Simulation summary

Crystal, Case, Theory, Remark, ²H QCC (C_Q) [MHz], Quadrupole asymmetry parameter η
a-InGaZnO₄, "H atom (of a hydroxyl; nearest O at 0.987 and 1.95 Å; its O has Zn at 2.03 Å (which has 3 O), In at 2.26 Å (5 O), In at 2.27 Å (6 O)) at an O vacancy holding two H (charge +2; as one H on metal and a hydroxyl; the missing O was bonded to 3 In and 1 Zn; nearest metals In at 1.8 Å, Zn at 2.0 Å, In at 2.4 Å, In at 2.6 Å and Ga at 3.5 Å)", HSE06 on r²SCAN geometries, "such values missed their lab check, which had only other elements; a learned potential made the glass; includes a lasting rearrangement of the glass", 0.236, 0.01